First-principles data

| Crystal | Symmetry | Functional | Excess of the least direct gap over the band gap by DD-r2SCANH [eV] |
|---|---|---|---|
| copper mercury aluminum sulfide CuHg2AlS4 | I-4, tetragonal | DD-r²SCANH with spin-orbit coupling | 0.00 |
| magnesium cadmium sulfide Mg3CdS4 | I-42m, tetragonal | DD-r²SCANH with spin-orbit coupling | 0.00 |
| calcium cadmium selenide Ca2CdSe3 | Cc, monoclinic | DD-r²SCANH with spin-orbit coupling | 0.02 |
| zirconium tin oxide ZrSnO4 | Cmmm, orthorhombic | DD-r²SCANH with spin-orbit coupling | 0.00 |